SevenNet-0 (machine-learned potential) run on Ba₈Si₃GeO₁₆ (space group Pm) finished: ΔH_f = -2.89 eV per atom
DFT-PBEsol run on Ru₂ZnAl₃ (space group Cmmm) finished: ΔH_f = -0.51 eV per atom
DFT-HSE06 run on Ta₅Pt (space group C2/m) finished: ΔH_f = -0.34 eV per atom
DFT-r2SCAN run on HgZnSe₂ (space group Pmc2₁) finished: ΔH_f = -0.53 eV per atom
DFT-r2SCAN run on KTlCu₂Cl₄ (space group I222) finished: ΔH_f = -1.15 eV per atom
AM05 run on RbBeBr₂Cl (space group Cmc2₁) (remark: doubtful: it includes the strain energy of another functional's geometry) finished: ΔH_f = -1.48 eV per atom
DFT-HSE06 run on SrLa2TiO6 (space group R-3) finished: ΔH_f = -3.30 eV per atom
mBEEF run on ScMn₂Si₂ (space group I4/mmm) (remark: doubtful) finished: ΔH_f = -0.50 eV per atom